Calculated properties

Compound & Space group & Case & Functional & Remark & Result \\
\hline
ordered ZrI$_{2.5}$Cl$_{0.5}$ & #38 & - & PET-OMat-S+D3(BJ) (machine-learned potential) & - & formation energy -1.41 eV per atom \\
Zr$_3$Cr$_2$Cu & #65 & - & PET-OMat-S (machine-learned potential) & without LO-TO splitting & highest zone-center phonon frequency 195 cm⁻¹ \\
V2NiRu7Si6 & Fmm2 & - & DFT (PBEsol) & - & volume 12.4 Å³ per atom \\
ordered MgBe$_2$Se$_{1.5}$Te$_{1.5}$ & #156 & on the lattice of Cd2Be4Se3Te3 & r2SCAN0 & - & calculated band gap 2.97 eV \\
TaV$_2$Rh$_3$Ni$_6$ & #12 & +4.5% biaxial strain in the (100) plane & DFT (PBEsol) & - & calculated band gap 0.00 eV \\
Nb$_3$TaC$_3$ & #160 & - & MS2 & - & density of states within about 0.2 eV of the Fermi level 0.381 states/eV per atom \\
Ba$_8$Cu$_3$Au$_3$Zn$_2$ & #42 & Fmm2 order with 25% unlike pairs & PET-OMat-S (machine-learned potential) & - & energy relative to the Fmm2 order with 100% unlike pairs 0.145 meV/atom \\
ordered HfMo$_{0.5}$W$_{0.5}$O$_5$ & #6 & +0.5% biaxial strain in the (001) plane & HSE06@PBE & - & calculated smallest direct gap 2.819 eV \\
yttrium oxytelluride (Y$_2$O$_2$Te) & #139 & +2% biaxial strain in the (110) plane & optB88-vdW & - & hole mass (harmonic mean over directions) 0.448 m_e; energy relative to the unstrained cell 7.642 meV/atom; mean in-plane stress, positive in tension 3.150 GPa \\
Cd2ZnS2Se & P3m1 & at 4.5 GPa & Stillinger-Weber (force field) & - & volume 22.5 Å³ per atom \\
KSbI$_4$ & #12 & - & DFT-LDA & doubtful & hole mass (harmonic mean over directions) 0.619 m_e \\
CBrN & #44 & - & r2SCAN+D3(BJ) & doubtful & hole mass (harmonic mean over directions) 1.486 m_e \\
TaWS$_2$Se$_2$ & #160 & - & r2SCAN+D3(BJ) & - & density of states within about 0.2 eV of the Fermi level 0.411 states/eV per atom \\
Bi$_2$S$_2$Se & #71 & - & DFT-LDA & - & lowest optical phonon at the zone centre (negative if imaginary) -39.69 cm⁻¹ \\
CaIrCoSi2 & F222 & I-4m2 order & r2SCAN meta-GGA & - & volume 15.8 Å³ per atom \\
VW3NiSi7 & Pmm2 & - & DFT-LDA & - & density of states within about 0.4 eV of the Fermi level 0.537 states/eV per atom \\
VNbO$_4$ & #11 & +6.75% shear strain between [001] and [100] & DFT-LDA & - & calculated band gap 0.00 eV \\
TaMoSi$_2$C$_4$ & #156 & - & r2SCAN meta-GGA & - & bulk modulus 215 GPa \\
Sr$_2$AsI & #166 & - & TASK & - & hole mass (harmonic mean over directions) 0.955 m_e \\
C$_4$H$_{12}$CuN$_2$O$_4$ & #14 & at 1 GPa & optB86b-vdW+U & doubtful & mean electron effective mass 5.22 electron masses \\
CoNi$_3$Mn$_2$ & #156 & - & r2SCAN meta-GGA & - & net magnetic moment 1.40 μB per atom \\
ordered K$_2$MgSn$_{0.5}$Si$_{0.5}$ & #38 & - & HSE06 hybrid DFT & - & volume 37.1 Å³ per atom \\
SrTiH$_4$ & #166 & - & vdW-DF-cx & - & bulk modulus 74 GPa \\
β-copper aluminum oxide & - & - & TM & doubtful: it includes the strain energy of another functional's geometry & formation energy -1.90 eV per atom \\